Calculated properties

formula & space group & theory & ε$_{1}$ at 633 nm & imaginary part of the dielectric function at 633 nm \\
\hline
ZrV6Ge6 & P6/mmm & r2SCAN & 4.1 & 19 \\
FrKTe$_{4}$ & P4/mmm & r2SCAN+rVV10 & -8.6 & 0.82 \\
Ca3CuAg & P21/m & r2SCAN & -11 & 7.2 \\
Ca5AgZn2 & I4/mcm & r2SCAN & -11 & 7.4 \\
CuSY$_{3}$ & Pnma & r2SCAN & -3.0 & 12 \\
NbO$_{8}$SrV$_{2}$ & P$\bar{3}$m1 & r2SCAN+U & 3.4 & 0.14 \\
Cu$_{3}$InSr$_{2}$ & Fmmm & r2SCAN & -10 & 7.7 \\
LaNPRu$_{2}$ & Cmcm & r2SCAN & -2.0 & 22 \\
W$_{2}$B (ditungsten boride) & I4/mcm & r2SCAN & 4.8 & 19 \\
Sc$_{3}$Th$_{5}$ & P4/mmm & r2SCAN & -19 & 34 \\
Ni$_{5}$SnTe$_{2}$ & I4/mmm & r2SCAN+rVV10 & -9.4 & 19 \\
Cu$_{2}$Zn$_{10}$Zr & Fmmm & r2SCAN & -3.4 & 17 \\
NbRu$_{3}$Ti$_{4}$ & Pmmm & r2SCAN & 5.7 & 34 \\
N$_{4}$ScTi$_{2}$Zr & P2/m & r2SCAN & -6.5 & 2.8 \\
Cd$_{3}$O$_{4}$Tl & Pmn2$_{1}$ & r2SCAN & 2.4 & 2.6 \\
Nb$_{2}$RuZr & Immm & r2SCAN & -0.42 & 34 \\